DFT results

red lead (space group Pbam), +1% biaxial strain in the (001) plane, other dimensions held / HSE06 / mean NN distance: 2.207 Å / shortest bond length from Pb to its first coordination sphere: 2.149 Å / maximum first-shell bond length around lead: 3.256 Å